DFT results

| Formula | Functional | Result |
|---|---|---|
| O adlayer on a monolayer V film atop Rh on Ir(111) under an imposed strain of +1% | PET-MAD (a learned potential) | adsorption energy ΔE_O at θ = 1/4 ML -6.57 eV; differential O chemisorption energy (1/4 → 1/2 ML) -6.22 eV; incremental adsorption energy of O from 1/2 to 1 ML coverage -5.35 eV; perpendicular O–substrate stretch at θ = 1/4 ML 512 1/cm |
| substitutional Al on Si site 1 of plane 2, with 4 Si nearest neighbors, in wide sample 3 of an amorphous Ti0.50Si0.50 contact to Si | PET-MAD (a learned potential, unrelaxed) | bulk-to-site segregation energy -0.662 eV |
| B-for-Si substitution at plane 3, site 1 (4-fold coordinated by Si) in a-Ti0.50Si0.50-on-Si contact sample 26 | a tunnelling model on r²SCAN (our DFT code, unrelaxed) | common logarithm of the specific contact resistance ρc in Ω·cm² -9.00 |
| P-for-Si substitution at plane 3, site 1 (4-fold coordinated by Si) in a-Ni0.50Si0.50-on-Si contact sample 3 | r²SCAN (VASP, relaxed) | bulk-to-site segregation energy -0.801 eV; shift in the Schottky barrier for electrons -0.821 eV; volume expansion caused by the dopant -1.29 Å3 |